First-principles data

At the r2SCAN level, trigonal Pt3Cu2Ag in P-3m1 shows a modulus of elasticity in shear of 71.3 GPa, an elastic modulus (E) of 192 GPa, a Poisson's ratio σ of 0.34, a ρ_calc of 15.7 g cm⁻³, a K of 203 GPa and an elastic anisotropy index Aᵁ of 1.1.
At the r2SCAN level, La14ZnIn in P4/mmm shows a modulus of elasticity in shear of 18.1 GPa, an elastic modulus (E) of 44.4 GPa, a Poisson's ratio σ of 0.23, a ρ_calc of 6.37 g cm⁻³, a K of 26.9 GPa and an elastic anisotropy index Aᵁ of 0.70.